Q: What does r²SCAN with HSE06 band edges give for a F-for-O substitution (FO) in hexagonal perovskite barium nickelate (remark: further charges may be stable)?
A: The unpaired-electron count n_unp at a net charge of +1 is 0.00 and the unpaired-electron count n_unp at a net charge of 0 is 1.

Task: estimate the r2SCAN result for a neutral Si monovacancy (VSi) in monoclinic Zn2Si2As3P (C2) (at the Si-rich extreme) (remark: ends as As on Si's site beside a vacancy of As).
Answer: E_f 2.8 eV

Q: What does r²SCAN with HSE06 band edges give for interstitial O in ScVO2(SeO3)2 (P21/c) (remark: further charges may be stable)?
A: The (0/2-) CTL above the VBM is 2.86 eV and the (0/2-) CTL below the CBM is 1.10 eV.

Task: estimate the r²SCAN+rVV10 result for orthorhombic Cs3AsS4 (cesium tetrathioarsenate) (Pnma).
Answer: volume 34 Å³/atom